Simulation summary

m-ZrO2, Hf incorporated on the Zr sublattice neighboring Si incorporated on the Zr sublattice (Hf(Zr)–Si(Zr)), charge -1, spin 1/2, about C1 symmetry, nucleus: O with 3 Zr at 2.08 to 2.14 Å, 2.84 Å from the atom with the most spin
functional: hybrid DFT (HSE06)
atomic p spin population ρ_p (PAW sphere): 0.017 electrons

wurtzite AlN, K incorporated on the Al sublattice (K(Al)), charge -1, spin 1/2, about Cs symmetry, nucleus: N with 4 Al at 1.86 to 1.90 Å, 2.73 Å from the atom with the most spin, mean of 2 alike
functional: hybrid DFT (HSE06)
atomic p spin population ρ_p (PAW sphere): 0.034 electrons